Computed values

La3Zn2Ge4 (space group C2/m)
functional: DFT (r2SCAN)
elastic tensor component C11: 122 GPa
elastic tensor component C12: 56.8 GPa
elastic tensor component C13: 29.7 GPa
elastic tensor component C22: 139 GPa
elastic tensor component C23: 45.1 GPa
elastic tensor component C33: 134 GPa

Sr₂BiBr (space group R-3m, no. 166)
functional: r2SCAN shifted to the HSE06 gap+SOC
calculated excess of the optical onset over the energy gap: 0.28 eV
threshold energy for direct absorption of 10 per micrometer: 1.76 eV
589 nm absorption coefficient due to k-conserving transitions: 14 per μm
theoretical maximum power conversion efficiency of a 0.5 μm thick solar cell from direct absorption: 18.5 %